Computed values

crystal & space group & functional & result \\
\hline
orthorhombic GaPbCsSe3 & Cmcm & r2SCAN+rVV10 & electrons per atom (filled shells, Cs 5p) 6.0; band centre from the valence band top (filled shells, Cs 5p) -8.67 eV; electrons per atom (filled shells, Pb 6s) 1.9; band centre from the valence band top (filled shells, Pb 6s) -7.00 eV; electrons per atom (filled shells, Pb 6p) 1.6; electrons per atom (filled shells, Ga 4s) 1.1 \\
zinc-blende AlP & F-43m & r2SCAN & electrons per atom (filled shells, Al 3p) 1.7; electrons per atom (filled shells, P 3p) 4.0; band centre from the valence band top (filled shells, P 3p) -2.43 eV \\
BaSrPt2Sn4 & Amm2 & r2SCAN & electrons per atom (filled shells, Ba 5p) 6.0; band centre from the Fermi level (filled shells, Ba 5p) -13.94 eV; electrons per atom (filled shells, Pt 5d) 9.1; band centre from the Fermi level (filled shells, Pt 5d) -3.56 eV; electrons per atom (filled shells, Sn 5s) 1.6; band centre from the Fermi level (filled shells, Sn 5s) -7.34 eV \\
Y$_2$Pt$_5$Ga$_4$ & Fmmm & r2SCAN & electrons per atom (filled shells, Y 4d) 1.9; band centre from the Fermi level (filled shells, Y 4d) -3.03 eV; electrons per atom (filled shells, Pt 5d) 8.9; band centre from the Fermi level (filled shells, Pt 5d) -4.04 eV; electrons per atom (filled shells, Ga 4s) 1.2; band centre from the Fermi level (filled shells, Ga 4s) -7.50 eV \\
AgGaAl$_{14}$ & Amm2 & r2SCAN & electrons per atom (filled shells, Ag 4d) 9.7; band centre from the Fermi level (filled shells, Ag 4d) -6.10 eV; electrons per atom (filled shells, Ga 4s) 1.2; band centre from the Fermi level (filled shells, Ga 4s) -6.01 eV; electrons per atom (filled shells, Ga 4p) 2.2; band centre from the Fermi level (filled shells, Ga 4p) -4.41 eV \\
ordered Ta$_{0.5}$Nb$_{0.5}$W$_{0.5}$Mo$_{1.5}$ & P2$_1$/m & r2SCAN & electrons per atom (filled shells, Mo 4d) 5.2; band centre from the Fermi level (filled shells, Mo 4d) -2.50 eV \\
Pd2MoO6 & P42/mnm & r2SCAN & electrons per atom (filled shells, Pd 4d) 8.0; band centre from the valence band top (filled shells, Pd 4d) -3.97 eV; electrons per atom (filled shells, Mo 4d) 3.5; band centre from the valence band top (filled shells, Mo 4d) -5.08 eV; electrons per atom (filled shells, O 2p) 4.8; band centre from the valence band top (filled shells, O 2p) -4.48 eV \\
Ni$_2$VTeSe$_2$ & P2$_1$/m & r2SCAN+rVV10 & electrons per atom (filled shells, Ni 3d) 8.8; band centre from the Fermi level (filled shells, Ni 3d) -2.16 eV; electrons per atom (filled shells, V 3d) 3.9; band centre from the Fermi level (filled shells, V 3d) -2.14 eV; electrons per atom (filled shells, Te 5s) 1.8; band centre from the Fermi level (filled shells, Te 5s) -11.77 eV \\